ordered Al$_{2}$CSe$_{0.5}$S$_{0.5}$ [P3m1, trigonal]; Meep, on r2SCAN with the gap of HSE06; wire-grid extinction ratio at 193 nm: 31.3 dB; wire-grid transmittance at 193 nm: 24 %